Computed values

r2SCAN predicts that cation-ordered rock-salt lithium orthoniobate(310) surface has an E_surf of 0.83 J/m2.

r2SCAN+rVV10 gives hexagonal BiCsTe₂(101̄3) surface (space group P6₃/mmc) an E_surf of 0.33 J/m2.

r2SCAN+rVV10 predicts that the (011) surface of (CO2)2(SO3) (space group C2) has an E_surf of 0.11 J/m2.

r2SCAN gives cubic ordered Cs₀.₁₂₅K₀.₈₇₅(111) surface (space group Fm3̄m) (remark: perhaps lowered by a distortion) an E_surf of 0.14 J/m2.